When CaAg2SnGe (calcium silver tin germanide) (No. 63) is calculated with DFT (PBEsol), the cell volume per atom is 21.9 Å^3/atom.
When a (110)-oriented surface of V4W3Cr intermetallic (No. 123) (6.4 Å film) is calculated with WC, the work function is 4.55 eV.
We ran PET-OMAD-S (machine-learned potential) on substitutional As on the P site (As_P) in IrPTe (No. 29) (1 in 8) and found that its ΔE_sub is 0.43 eV.
When Lu substituting for La in CsLaSTe (R3m) (1 in 13) is calculated with DFT (PBEsol), the computed widest band gap in the vicinity of the Fermi level is 1.483 eV and the computed E_LUMO − E_HOMO is 1.483 eV.
We ran HISS on a (10-11)-oriented surface of TaCo6Si6 (tantalum cobalt silicide) (No. 191) (7.3 Å film) and found that its work function is 5.17 eV.
When a neutral Hf-site vacancy (V_Hf) in Hf2Zr3MoN6 (hafnium zirconium molybdenum nitride) (No. 157) (36-atom cell, from the pure elements) is calculated with PET-OMat-S (machine-learned potential), the defect formation enthalpy ΔHf is 4.04 eV.
We ran PET-OMat-S (machine-learned potential) on substitutional Ti on the vanadium site (Ti_V) in Nb2VAu2 intermetallic (No. 139) (1 in 5) and found that its ΔE_sub is -0.14 eV.
When a (110) film of HfCu2In (about 9 Å thick) is calculated with HISS, the work function is 4.70 eV.